compound	space group	case	functional	result
4H-SiC	P63mc	interstitial Ta, 4H polytype, charge 0, spin 1/2, about C3v symmetry	PBEsol on HSE06 geometries	total carbon spin population 0.33 electrons; total silicon spin population 0.34 electrons; total tantalum spin population 0.33 electrons
α-quartz SiO2	P3221	C on Si's site, charge +1, spin 1/2, about C1 symmetry	HSE06	total carbon spin population 0.00 electrons; total oxygen spin population 1.00 electrons; total silicon spin population 0.00 electrons
diamond cubic Si	Fd-3m	Sb on Si's site next to interstitial C, charge 0, spin 1/2, about Cs symmetry	HSE06	total carbon spin population 0.01 electrons; total antimony spin population 0.04 electrons; total silicon spin population 0.95 electrons